TaSiC2 [P6_3mc, hexagonal]; PET-MAD-S 1.6 (machine-learned potential); E_f: -0.04 eV atom⁻¹
CdHgS2(11-20) surface [R3m, rhombohedral], 6.2 Å thick film; HSE06@PBE; VBM depth below vacuum: 6.30 eV